Calculated properties

[HSE06] interstitial hydrogen in amorphous indium gallium zinc oxide (In:Ga:Zn = 5:1:6) (remark: a learned potential made the glass; probably too shallow; leaves out levels buried in the valence band): standard deviation over sites of the filled Kohn-Sham level of H (charge -1) = 0.14 eV
[HSE06] interstitial H in amorphous In-Zn-O with an In/Zn atomic ratio of 1/3 (remark: a learned potential made the glass; probably too shallow; leaves out levels buried in the valence band; some of its traps are shallow in r2SCAN, and may ionise in a larger cell): standard deviation over sites of the filled Kohn-Sham level of H (charge -1) = 0.23 eV
[HSE06] interstitial H in amorphous In-Ga-O with an In/Ga atomic ratio of 1/5 (remark: a learned potential made the glass; probably too shallow; leaves out levels buried in the valence band): standard deviation over sites of the filled Kohn-Sham level of H (charge -1) = 0.22 eV
[HISS] interstitial H in amorphous In-Ga-O with an In/Ga atomic ratio of 1/2 (remark: a learned potential made the glass; leaves out levels buried in the valence band): standard deviation over sites of the filled Kohn-Sham level of H (charge -1) = 0.21 eV
[DD-PBE0] H interstitial defect in amorphous Ga2O3 (remark: a learned potential made the glass; leaves out levels buried in the valence band): standard deviation over sites of the filled Kohn-Sham level of H (charge -1) = 0.26 eV
[HSE06 (relaxed in HSE06)] interstitial hydrogen in amorphous indium gallium zinc oxide (In:Ga:Zn = 2:1:1) (remark: a learned potential made the glass; probably too shallow; leaves out levels buried in the valence band): standard deviation over sites of the filled Kohn-Sham level of H (charge -1) = 0.21 eV
[HSE06] interstitial H in amorphous Ga-Zn-O with an Ga/Zn atomic ratio of 1/1 (remark: a learned potential made the glass; probably too shallow; leaves out levels buried in the valence band): standard deviation over sites of the filled Kohn-Sham level of H (charge -1) = 0.23 eV
[HSE06 (relaxed in HSE06)] interstitial hydrogen in amorphous indium gallium zinc oxide (In:Ga:Zn = 1:3:2) (remark: a learned potential made the glass; probably too shallow; leaves out levels buried in the valence band): standard deviation over sites of the filled Kohn-Sham level of H (charge -1) = 0.17 eV
[DD-PBE0] interstitial hydrogen in amorphous indium gallium zinc oxide (In:Ga:Zn = 1:1:2) (remark: a learned potential made the glass; leaves out levels buried in the valence band): standard deviation over sites of the filled Kohn-Sham level of H (charge -1) = 0.23 eV
[DD-PBE0] interstitial hydrogen in amorphous indium gallium zinc oxide (In:Ga:Zn = 1:2:1) (remark: a learned potential made the glass; leaves out levels buried in the valence band): standard deviation over sites of the filled Kohn-Sham level of H (charge -1) = 0.18 eV
[HISS] interstitial hydrogen in amorphous indium gallium zinc oxide (In:Ga:Zn = 2:2:1) (remark: a learned potential made the glass; leaves out levels buried in the valence band): standard deviation over sites of the filled Kohn-Sham level of H (charge -1) = 0.34 eV
[HSE06] interstitial hydrogen in amorphous indium gallium zinc oxide (In:Ga:Zn = 2:3:1) (remark: a learned potential made the glass; probably too shallow; leaves out levels buried in the valence band): standard deviation over sites of the filled Kohn-Sham level of H (charge -1) = 0.22 eV
[HSE06] interstitial H in amorphous Ga-Zn-O with an Ga/Zn atomic ratio of 1/2 (remark: a learned potential made the glass; probably too shallow; leaves out levels buried in the valence band): standard deviation over sites of the filled Kohn-Sham level of H (charge -1) = 0.26 eV